Task: estimate the r2SCAN+U result for triclinic NaMgMn2O4 (space group P-1).
Answer: d_NN(Mn–O) 1.93 Å, d_NN(Mg–O) 2.09 Å and d_NN(Na–O) 2.29 Å

Q: What does DFT (r2SCAN) give for orthorhombic K2TlCdF5 (space group Immm)?
A: The d_NN(Cd–F) is 2.15 Å, the d_NN(K–F) is 2.56 Å and the d_NN(Tl–F) is 3.10 Å.

Task: estimate the DFT (r2SCAN) result for orthorhombic Pd2Cu2Au7 (space group Immm).
Answer: d_NN(Cu–Au) 2.56 Å and d_NN(Pd–Cu) 2.56 Å

Q: What does DFT (r2SCAN) give for orthorhombic Ca3Cu2Au9 (space group Immm)?
A: The d_NN(Cu–Au) is 2.63 Å, the d_NN(Au–Au) is 2.69 Å and the d_NN(Ca–Au) is 3.12 Å.

Q: What does r2SCAN+rVV10 give for monoclinic K2CdHfSe4 (space group P2/m)?
A: The d_NN(Hf–Se) is 2.70 Å, the d_NN(Cd–Se) is 2.78 Å and the d_NN(K–Se) is 3.15 Å.

Q: What does DFT (r2SCAN) give for cubic CoSeS (space group P213)?
A: The d_NN(Se–S) is 2.27 Å and the d_NN(Co–S) is 2.34 Å.

Task: estimate the DFT (r2SCAN) result for tetragonal Ni2PtSi (space group I4/mcm).
Answer: d_NN(Ni–Si) 2.30 Å and d_NN(Pt–Si) 2.53 Å

Task: estimate the DFT (r2SCAN) result for tetragonal TiV2Pd (space group P42/mmc).
Answer: d_NN(V–V) 2.43 Å, d_NN(Ti–Ti) 2.46 Å and d_NN(V–Pd) 2.72 Å